NpPaRb2Te4 [P2/m] by r²SCAN+rVV10 -> Pa 6d projected DOS at the Fermi level (states/eV per Pa atom) 0.40, Pa 5f projected DOS at the Fermi level (states/eV per Pa atom) 0.99, Np 6d projected DOS at the Fermi level (states/eV per Np atom) 0.32, Np 5f projected DOS at the Fermi level (states/eV per Np atom) 0.17, Te 5s projected DOS at the Fermi level (states/eV per Te atom) 0.003, Te 5p projected DOS at the Fermi level (states/eV per Te atom) 0.037
Mg2BO3F [Pnma] by r²SCAN shifted to the HSE06 gap -> long-wavelength index of refraction 1.57, electronic dielectric constant 2.46, real refractive index (589 nm) 1.58, long-wavelength birefringence 0.042, 589 nm birefringence 0.043, Abbe value 83